BEEF-vdW on rescaled rev-vdW-DF2 geometries predicts that fluorine interstitial in the subsurface region of Mo(111) (the most weakly bound atom of an adsorbed layer of 9.7 F atoms/nm² (5 per cell), with the others left on the surface, most stable site up to 2.15 Å deep) (remark: the same calculation in rev-vdW-DF2 missed its lab check on pure metals; metastable, as a structure with another adatom moved lies lower) has an energy relative to F on the surface of 4.83 eV.
BEEF-vdW on rescaled rev-vdW-DF2 geometries gives interstitial fluorine just below the Si/Ti-terminated (0001) surface of Ti5Si3 (2.1 F atoms/nm², most stable site 2.15 to 4.3 Å deep) (remark: the same calculation in rev-vdW-DF2 missed its lab check on pure metals; reference state: not fully relaxed) an energy relative to F on the surface of 1.28 eV.
rev-vdW-DF2 predicts that subsurface interstitial F under the Si-terminated TaSi2(10-12) surface (the most weakly bound atom of an adsorbed layer of 9.8 F atoms/nm² (10 per cell), with the others left on the surface, most stable site 2.15 to 4.3 Å deep) (remark: this method missed its lab check on pure metals; the layer reconstructs the surface, and other reconstructions may be lower; metastable, as a structure with a displaced host atom lies lower; reference state: metastable, as a structure with a displaced host atom lies lower) has an energy relative to F on the surface of 3.23 eV.
BEEF-vdW on rescaled rev-vdW-DF2 geometries predicts that F in a subsurface interstitial site below the Si-terminated (10-11) face of MoSi2 in its hexagonal form (the most weakly bound atom of an adsorbed layer of 5.6 F atoms/nm² (4 per cell), with the others left on the surface, most stable site up to 2.15 Å deep) (remark: the same calculation in rev-vdW-DF2 missed its lab check on pure metals; metastable, as a structure with a displaced host atom lies lower) has an energy relative to F on the surface of 4.94 eV.